With r²SCAN+rVV10 shifted to the HSE06 gap, we obtain for C8H8N4O2 (P-1) a long-wavelength refractive index of 1.84, a clamped-ion dielectric permittivity ε(∞) of 3.40, a n(589 nm) of 1.91, a long-wavelength birefringence of 0.571, a birefringence at 589 nm of 0.675 and a V_d of 16.